ordered Sc₀.₇₅Al₀.₂₅N (space group Cmmm, No. 65) by DFT (PBEsol) → formation energy from the elements -1.83 eV per atom